Calculated properties

We ran SevenNet-l3i5 (machine-learned potential) on HfRe2 in P63/mmc (+1.5% biaxial strain in the (0001) plane) and found that its mean atomic volume is 17.5 Å3/atom.

When FK3Te in Pm-3m (under biaxial strain of +2.4% in the (001) plane, other dimensions fixed) is calculated with PBE+D3 (remark: doubtful), the E_strained − E_unstrained is 5.121 meV per atom and the half-trace of the in-plane stress tensor (compression negative) is 1.103 GPa.

We ran RPBE on C5NbTa3Ti in R3m (-1% uniaxial strain parallel to [0001]) and found that its density of states N(E) averaged over approximately EF ± 0.2 eV is 0.285 states/eV per atom.

When N2SnTi in R-3m (P = 15 GPa) is calculated with PBE, the density of states N(E) averaged over approximately EF ± 0.2 eV is 0.172 states/eV per atom and the average band velocity magnitude at EF is 2.724 10⁵ m/s.